Computed values

benitoite-type BaTiSi₃O₉(0001)/tetragonal CdSnP₂(101) stack / r2SCAN+rVV10 with HSE06 band edges / valence offset (film less substrate): -2.66 eV / conduction offset (film less substrate): 1.21 eV